DFT results

Compound & Space group & Case & Method & Remark & Result \\
\hline
Sr$_{2}$Sn$_{2}$Se$_{3}$S & Cm & - & AM05 & doubtful: it includes the strain energy of another functional's geometry & mixing enthalpy with respect to Cm SrSnS$_{2}$ and Cm SrSnSe$_{2}$ -2.060 meV/atom \\
In$_{4}$NPAs$_{2}$ & P$\bar{4}$2m & Si substituting for As ($\mathrm{Si_{As}}$), 1-in-8 replacement & PET-OMat-S (machine-learned potential) & - & substitution energy 1.42 eV \\
CaMgCu4Si2Se6Te2 & Cm & - & PBEsol+D3 & doubtful: it includes the strain energy of another functional's geometry & mixing enthalpy with respect to Cm MgCu$_{2}$SiSe$_{3}$Te and Cm CaCu$_{2}$SiSe$_{3}$Te 9.067 meV/atom \\
Sc3Pd2Ge4 & C2/m & - & DFT (LDA) & - & density of states within about 0.4 eV of the Fermi energy 0.420 states/eV per atom \\